(111)-oriented CaF2 surface, reaction Ca* + F* + SiI4(g) → CaI* + SiFI3(g) at a top Ca atom (originally bonded to 7 F), 1.52 nm² cell
functional: HSE06-D3(BJ)//r2SCAN+rVV10
remark: not checked against measurements
reaction energy ΔE for taking up the ligand: -0.84 eV

α-AlF3(11-20), reaction AlBr* + F* + HBr(g) → AlBr2* + HF(g) at a top Al atom (originally bonded to 5 F), 1.39 nm² cell
functional: ωB97M-V//r2SCAN+rVV10
remark: not checked against measurements; a state may be metastable
reaction energy ΔE for taking up the ligand: 0.76 eV

clean TiO2(110) (rutile), reaction Ti(acnac)* + Hacnac(g) → Ti(acnac)2* + H* (on O) (acnac = 4-iminopent-2-en-2-olate) at a top Ti atom (originally bonded to 5 O), 1.15 nm² cell
functional: HSE06-D3(BJ)//r2SCAN+rVV10
remark: not checked against measurements; a state may be metastable; crowded by its periodic images; sensitive to the slab's thickness
reaction energy ΔE for taking up the ligand: -0.47 eV

LaF3(0001), reaction La* + F* + Htfac(g) → La(tfac)* + HF(g) (tfac = trifluoroacetylacetonate) at a top La atom (originally bonded to 9 F), 1.33 nm² cell
functional: RPBE//r2SCAN+rVV10
remark: not checked against measurements
reaction energy ΔE for taking up the ligand: 0.72 eV

clean β-Ga2O3(010) surface, reaction Ga(dmae)2* + Hdmae(g) → Ga(dmae)3* + H* (on O) (dmae = 2-dimethylaminoethoxide) at a top Ga atom (originally bonded to 3 O), 1.37 nm² cell
functional: HSE06-D3(BJ)//r2SCAN+rVV10
remark: not checked against measurements; a state may be metastable; crowded by its periodic images; the surface is metastable, as it has a lower form
reaction energy ΔE for taking up the ligand: -1.23 eV

(110) facet of α-PdCl2, reaction Pd* + Cl* + CH3OH(g) → Pd(OCH3)* + HCl(g) at a top Pd atom (originally bonded to 4 Cl), 1.55 nm² cell
functional: RPBE//r2SCAN+rVV10
remark: not checked against measurements
reaction energy ΔE for taking up the ligand: 0.75 eV

(001)-oriented CuCl2 surface, reaction Cu(Me2amd)* + Cl* + H(Me2amd)(g) → Cu(Me2amd)2* + HCl(g) (Me2amd = N,N'-dimethylacetamidinate) at a top Cu atom (originally bonded to 4 Cl), 1.67 nm² cell
functional: RPBE//r2SCAN+rVV10
remark: not checked against measurements; a ligand is more a radical than an anion; a lower magnetic state may exist; a state is an ion pair, not a neutral adsorbed molecule; a state may be metastable; an electron also moves, which the equation doesn't show; its electronic state is in doubt
reaction energy ΔE for taking up the ligand: -0.03 eV

bare MgO(100), reaction MgCl2(CH3CN)* + CH3CN(g) → MgCl2(CH3CN)2* at a top Mg atom (originally bonded to 5 O), 1.41 nm² cell
functional: rev-vdW-DF2//r2SCAN+rVV10
remark: not checked against measurements; a state may be metastable
reaction energy ΔE for taking up the ligand: -0.59 eV

fluorinated rutile SnO2(110), with 9.3 F per nm², reaction Sn* + NMe3(g) → Sn(NMe3)* at a top Sn atom (originally bonded to 5 O and 1 F), 1.29 nm² cell
functional: r2SCAN+rVV10
remark: not checked against measurements; a state may be metastable; sensitive to the slab's thickness
reaction energy ΔE for taking up the ligand: -0.47 eV

YF3(010) with a single extra YF3 formula unit, reaction Y(CH3)2* + F* + Al(CH3)3(g) → Y(CH3)3* + AlF(CH3)2(g) at the added Y atom (originally bonded to 6 F), 1.66 nm² cell
functional: rev-vdW-DF2//r2SCAN+rVV10
remark: not checked against measurements
reaction energy ΔE for taking up the ligand: 1.06 eV

clean In2O3(111) slab with the bixbyite structure, reaction In* + iPrOH(g) → In(OiPr)* + H* (on O) at a top In atom (originally bonded to 5 O), 1.78 nm² cell
functional: HSE06-D3(BJ)//r2SCAN+rVV10
remark: not checked against measurements; a state may be metastable
reaction energy ΔE for taking up the ligand: -1.65 eV

(001)-oriented SnF4 surface, reaction Sn(CF3COO)2* + F* + CF3COOH(g) → Sn(CF3COO)3* + HF(g) at a top Sn atom (originally bonded to 6 F), 1.65 nm² cell
functional: RPBE//r2SCAN+rVV10
remark: not checked against measurements; a state may be metastable
reaction energy ΔE for taking up the ligand: 0.85 eV

fluorinated monoclinic HfO2(-111), with 18.3 F per nm², reaction Hf(NMe2)2* + F* + HNMe2(g) → Hf(NMe2)3* + HF(g) at a top Hf atom (originally bonded to 6 F; already out on the surface, 6.3 Å from its lattice site), in a rebuilt form of the surface, 1.31 nm² cell
functional: HSE06-D3(BJ)//r2SCAN+rVV10
remark: not checked against measurements; includes a rearrangement of the surface; the last uptake includes an O atom's return to its site; the surface has many rebuilt forms, and lower ones may exist; the surface is metastable, as it has a lower form
reaction energy ΔE for taking up the ligand: 1.16 eV

GaF3(01-12) at its fivefold site, reaction Ga(NH2)* + F* + NH3(g) → Ga(NH2)2* + HF(g) at a top Ga atom (originally bonded to 5 F), 2.01 nm² cell
functional: ωB97M-V//r2SCAN+rVV10
remark: not checked against measurements; a state may be metastable
reaction energy ΔE for taking up the ligand: 0.14 eV

(110)-oriented CuCl surface, reaction Cu* + Cl* + iPrOH(g) → Cu(OiPr)* + HCl(g) at a top Cu atom (originally bonded to 3 Cl), 1.60 nm² cell
functional: RPBE//r2SCAN+rVV10
remark: not checked against measurements; the whole slab distorted, so it may not be the real surface
reaction energy ΔE for taking up the ligand: 1.18 eV

(100)-oriented AgCl surface, reaction Ag* + Cl* + H(Me2amd)(g) → Ag(Me2amd)* + HCl(g) (Me2amd = N,N'-dimethylacetamidinate) at a top Ag atom (originally bonded to 4 Cl), 1.81 nm² cell
functional: RPBE//r2SCAN+rVV10
remark: not checked against measurements; the whole slab distorted, so it may not be the real surface
reaction energy ΔE for taking up the ligand: 1.06 eV

NiCl2(10-14) with a single extra NiCl2 formula unit, reaction Ni* + Cl* + HNMe2(g) → Ni(NMe2)* + HCl(g) at the added Ni atom (originally bonded to 4 Cl), 1.44 nm² cell
functional: HSE06-D3(BJ)//r2SCAN+rVV10
remark: not checked against measurements
reaction energy ΔE for taking up the ligand: 0.46 eV

β-ZrF4(100) with one added ZrF4 unit, reaction Zr(OiPr)2* + F* + iPrOH(g) → Zr(OiPr)3* + HF(g) at the added Zr atom (originally bonded to 6 F), 1.54 nm² cell
functional: ωB97M-V//r2SCAN+rVV10
remark: not checked against measurements; a state may be metastable
reaction energy ΔE for taking up the ligand: 0.39 eV

(10-10)-oriented LaCl3 surface, reaction La(SCH3)2* + Cl* + CH3SH(g) → La(SCH3)3* + HCl(g) at a top La atom (originally bonded to 8 Cl), 1.96 nm² cell
functional: ωB97M-V//r2SCAN+rVV10
remark: not checked against measurements
reaction energy ΔE for taking up the ligand: 0.48 eV

six-coordinated surface site of ScF3(100), reaction ScBr2* + F* + HBr(g) → ScBr3* + HF(g) at a top Sc atom (originally bonded to 6 F), 1.62 nm² cell
functional: RPBE//r2SCAN+rVV10
remark: not checked against measurements; a state may be metastable
reaction energy ΔE for taking up the ligand: 1.28 eV

ZnF2(110) with a single extra ZnF2 formula unit, reaction ZnBr* + F* + HBr(g) → ZnBr2* + HF(g) at the added Zn atom (originally bonded to 5 F), 1.65 nm² cell
functional: RPBE//r2SCAN+rVV10
remark: not checked against measurements
reaction energy ΔE for taking up the ligand: -0.30 eV

(0001) surface of GaN with an F : top-Ga ratio of 3 : 4, reaction Ga* + F* + SiBr4(g) → GaBr* + SiFBr3(g) at a top Ga atom (originally bonded to 3 N and 3 F), 1.40 nm² cell
functional: r2SCAN+rVV10
remark: not checked against measurements; the polar slab has an unscreened field
reaction energy ΔE for taking up the ligand: -1.24 eV

fluorinated α-Al2O3 (0001) surface with an F coverage of 15.3 nm⁻², reaction Al(dmae)2* + F* + Hdmae(g) → Al(dmae)3* + HF(g) (dmae = 2-dimethylaminoethoxide) at a top Al atom (originally bonded to 3 O and 3 F), 1.37 nm² cell
functional: ωB97M-V//r2SCAN+rVV10
remark: not checked against measurements; a state may be metastable; crowded by its periodic images
reaction energy ΔE for taking up the ligand: 0.44 eV

β-PbF2(111) surface, reaction Pb(Me2amd)* + F* + H(Me2amd)(g) → Pb(Me2amd)2* + HF(g) (Me2amd = N,N'-dimethylacetamidinate) at a top Pb atom (originally bonded to 7 F), 1.35 nm² cell
functional: rev-vdW-DF2//r2SCAN+rVV10
remark: not checked against measurements; may include a rearrangement of the surface
reaction energy ΔE for taking up the ligand: 0.70 eV

clean GeO2(110) (rutile), reaction Ge(acac)3* + Hacac(g) → Ge(acac)4* + H* (on O) at a top Ge atom (originally bonded to 5 O), 1.43 nm² cell
functional: HSE06-D3(BJ)//r2SCAN+rVV10
remark: not checked against measurements; crowded by its periodic images; sensitive to the slab's thickness
reaction energy ΔE for taking up the ligand: -0.26 eV

clean Y2O3(111) slab with the bixbyite structure, reaction YCl3* + THF(g) → YCl3(THF)* at a top Y atom (originally bonded to 5 O), 1.94 nm² cell
functional: RPBE//r2SCAN+rVV10
remark: not checked against measurements; a state may be metastable
reaction energy ΔE for taking up the ligand: 0.01 eV

(111)-oriented BaF2 surface, reaction Ba* + NH3(g) → Ba(NH3)* at a top Ba atom (originally bonded to 7 F), 1.48 nm² cell
functional: rev-vdW-DF2//r2SCAN+rVV10
remark: not checked against measurements
reaction energy ΔE for taking up the ligand: -0.43 eV

amorphous SiO2 bearing 1.4 free OH groups per nm², reaction Si(SCH3)3* + CH3SH(g) → Si(SCH3)4* + H* (on O) at a top Si atom (originally bonded to 4 O), 1.45 nm² cell
functional: HSE06-D3(BJ)//r2SCAN+rVV10
remark: not checked against measurements; a state is an ion pair, not a neutral adsorbed molecule; a state may be metastable; one patch of a glass that a learned potential made; the site is in a strained three-membered ring; the surface is metastable, as it has a lower form
reaction energy ΔE for taking up the ligand: -0.06 eV

β-ZrF4(100) bearing one additional ZrF4 unit, reaction ZrI3* + F* + HI(g) → ZrI4* + HF(g) at the added Zr atom (originally bonded to 6 F), 1.54 nm² cell
functional: RPBE//r2SCAN+rVV10
remark: not checked against measurements
reaction energy ΔE for taking up the ligand: 0.67 eV

CrF3(01-12) surface at its five-coordinated site, reaction Cr* + F* + Al(CH3)3(g) → Cr(CH3)* + AlF(CH3)2(g) at a top Cr atom (originally bonded to 5 F), 1.27 nm² cell
functional: RPBE//r2SCAN+rVV10
remark: not checked against measurements; its electronic state is in doubt
reaction energy ΔE for taking up the ligand: -0.08 eV

FeCl2(10-14), reaction Fe* + pyridine(g) → Fe(py)* (py = pyridine) at a top Fe atom (originally bonded to 5 Cl), 1.50 nm² cell
functional: r2SCAN+rVV10
remark: not checked against measurements
reaction energy ΔE for taking up the ligand: -1.25 eV

chlorinated m-HfO2(-111) with 9.2 Cl/nm², reaction Hf(SCH3)3* + Cl* + CH3SH(g) → Hf(SCH3)4* + HCl(g) at a top Hf atom (originally bonded to 4 O and 3 Cl), 1.31 nm² cell
functional: r2SCAN+rVV10
remark: not checked against measurements; includes the strain of a crowded layer; may include a rearrangement of the surface
reaction energy ΔE for taking up the ligand: 0.65 eV